H-elimination step cyclo[C(CH2CH3)(O)CCHCHCH]* → cyclo[C(CH2CH3)(O)CCCHCH]* + H* on an Ru(10-15) slab by optB88-vdW//rev-vdW-DF2 (remark: not checked against measurements) => reaction energy with each species adsorbed separately -0.15 eV
H-covered Si(001)-2×1, with one As atom as the first atom's partner in its dimer, reaction H* + H* → H2(g) (recombinative desorption) at neighbouring atoms of two dimers in one row (Si-H and Si-H), no H on As, 2.36 nm² cell by HSE06-D3(BJ)//r2SCAN+rVV10 (remark: not checked against measurements) => ΔE_rxn (separated products) 2.35 eV, reaction energy, final state = products on the surface before desorption 2.27 eV, product desorption energy 0.08 eV
reaction HMe-amd* → Me-amd* + H* on Al-terminated θ-CuAl2(001), HMe-amd: N,N'-dimethylacetamidine, Me-amd: N,N'-dimethylacetamidinate by RPBE//rev-vdW-DF2 (remark: not checked against measurements) => reaction energy with each species adsorbed separately -0.50 eV
porous organosilicate glass (SiCOH) with two methyl groups to three Si (modelled as Si27C18O45H54), reaction Si-O + H2O → Si-OH + H-O of one molecule with one Si-O bond, mean over 3 typical bonds by PBE0-D3(BJ) on r2SCAN+rVV10 geometries (remark: the same calculation in r2SCAN+rVV10 missed its lab check on reaction energies; the glass is a bond-switching model) => reaction energy relative to the gas-phase molecule and the pristine glass (negative = exothermic) 0.07 eV
pristine (100) surface of TiN, reaction RuO4 → RuO2* + O* + O* (in which further bonds part too), 1.16 nm² cell by RPBE//r2SCAN+rVV10 (remark: not checked against measurements; a structure isn't fully relaxed; other bonds change too) => E(adsorbed products) − E(separated reactants) -5.39 eV
elementary step Nb(CH3O)5* + * → Nb(CH3O)4* + CH3O* on Si-terminated NbSi2(10-12) by rev-vdW-DF2 (remark: this method puts whole depositions too far uphill) => reaction energy with each species adsorbed separately -0.51 eV
cyclo[CH2CHCHCHCH2CHCHCH]* → cyclo[CH2CHCHCHCHCHCHCH]* + H* on Si-terminated PtSi(011) (b < a < c) by rev-vdW-DF2 (remark: not checked against measurements) => reaction energy with each species adsorbed separately 0.10 eV
*Al(CH3)2F → *Al(CH3)2 + *F over Rh(211) by optB88-vdW//rev-vdW-DF2 (remark: this method puts whole depositions too far uphill) => reaction energy with each species adsorbed separately 0.79 eV